Simulation summary

* Sr2PtO4 in P-62m, (10-10) surface: DFT-r2SCAN specific surface energy 1.10 J/m^2
* Hf3Zr4TaC4N4 in I4/mmm, (110) surface: DFT-r2SCAN specific surface energy 1.69 J/m^2
* Ga7AgGd8O24(10-2) in P21/c: DFT-r2SCAN specific surface energy 1.22 J/m^2
* ZrMgAs2(01-13) in P-3m1: DFT-r2SCAN specific surface energy 0.98 J/m^2
* AlOs4Ti2Sb(001) in P4/mmm: DFT-r2SCAN specific surface energy 2.71 J/m^2
* AlMnI3(02-21) in R-3: r²SCAN+U+rVV10 specific surface energy 0.08 J/m^2
* PdSr2HO2(112) in Immm: r²SCAN+rVV10 specific surface energy 0.93 J/m^2
* Al2Te2S(100) in Cc: r²SCAN+rVV10 (remark: may be polar) specific surface energy 0.53 J/m^2